| Compound | Symmetry | System | Functional | Remark | Result |
|---|---|---|---|---|---|
| monoclinic IrV2Te6(010) surface | C2/m | thickness t = 5.9 Å | DFT-HSE06 | doubtful: a missing or small moment may come from starting with too little spin, or none | magnetic moment per atom 0.0 Bohr magnetons per atom |
| monoclinic As2S2O | C2 | - | rev-vdW-DF2 | - | theoretical density 3.260 g cm⁻³; mean NN distance 2.032 Å; angle β between the conventional lattice vectors a and c 106.9 degrees; average distance d_avg from S to the 2 nearest atoms 2.308 Å |
| rhombohedral Tl2YNaCl6(11-20) surface | R-3 | thickness t = 11.3 Å | HISS | - | electron affinity (EA) 2.8 eV |
| orthorhombic SiSn | Fmmm | - | DFT (LDA) | - | DOS near EF (about ±0.4 eV) 0.157 states/eV per atom |
| Mg2Au3Ag3 | Immm | (100) surface, 9.6 Å film | DFT-HSE06 | doubtful | electron work function 4.2 eV |
| monoclinic Ag3BaSb2(110) surface | C2/m | thickness t = 13.2 Å | DFT-PBEsol | - | surface formation energy 0.6 J/m2 |
| Hf2Nb2In | I4/mmm | Sn substituting for In, 1 in 5 | r2SCAN+SOC | - | DOS near EF (about ±0.4 eV) 0.835 states/eV per atom |
| hexagonal Al2Fe3Ge | P6_3/mmc | - | DFT-PBEsol | - | vt (polycrystal) 3.389 km s⁻¹; Debye characteristic temperature from elastic data 487.0 K |
| In3Zr3Sc | - | (0001) surface slab, thickness: approx. 12 Å, indexing: ordered cell, substitution: Ga for outermost In | DFT-HSE06 | - | calculated band gap 0.0 eV |
| L12 InAg3 | - | Ag-site Rh (RhAg), substituted fraction x = 1/24 | TM | doubtful: the average over energy may be far from the value at the Fermi level itself, and can even change the other way | DOS near EF (about ±0.4 eV) 0.346 states/eV per atom |
| hexagonal Al3Rh(0001) surface | P6_3/mmc | thickness t = 7.7 Å | DFT-HSE06 | doubtful: it includes the strain energy of another functional's geometry | surface formation energy 1.6 J/m2 |
| Y3PdCu2 | P4/mmm | - | DFT-r2SCAN | - | ΔHf -0.5 eV atom⁻¹ |
| trigonal RhRb2F6 | P-3m1 | neutral Li at an interstitial site (Li_i), 27-atom cell, chemical potentials of the pure elements | DFT-PBEsol | - | energy of formation -3.8 eV |
| Sc4FeTe | C2/c | - | DFT-r2SCAN | - | ΔHf -0.4 eV atom⁻¹ |
| tetragonal InZnAu4Sr | I-4m2 | - | DFT-PBEsol | - | DOS near EF (about ±0.2 eV) 0.374 states/eV per atom |
| VZnHgGa | Pmmm | - | DFT-PBEsol | - | average volume per atom 15 Å^3/atom |
| monoclinic TiZrSb2(100) surface | P2_1 | thickness t = 11.0 Å | PET-OMat-S (machine-learned potential) | - | surface formation energy 1.1 J/m2 |
| orthorhombic Sn3In2Ni6Sb | Pmm2 | - | vdW-DF2 | - | ΔHf 0.0 eV atom⁻¹ |
| tetragonal Al2Ir2La | P4/nmm | - | DFT-HSE06 | - | calculated band gap 0.0 eV |
| rhombohedral PtRb4As2(11-20) surface | R-3m | thickness t = 5.8 Å | MS-B86bl | doubtful: it includes the strain energy of another functional's geometry | surface formation energy 0.2 J/m2 |
| monoclinic CoLaC(010) surface | P2_1/c | thickness t = 9.3 Å | DFT-PBEsol | - | surface formation energy 1.6 J/m2 |
| triclinic NiAgSO4F | P-1 | - | MS-PBEl | - | largest local spin magnetic moment μ_spin 1.730 μB |
| rhombohedral WTaS4 | R3m | S-site As (AsS) (site 4 of 4), substituted fraction x = 1/16 | HSE12s | - | DOS near EF (about ±0.4 eV) 0.277 states/eV per atom |
| hexagonal InZnCa | P-62m | - | vdW-DF2 | doubtful: it includes the strain energy of another functional's geometry | ΔHf -0.3 eV atom⁻¹ |